First-principles data

compound, space group, case, theory, remark, ΔH relative to the WC structure type [meV atom⁻¹]
hexagonal WP, P63/mmc, "2.5 GPa, relaxed from the NiAs prototype", RPBE, doubtful: it includes the strain energy of another functional's geometry, 69.62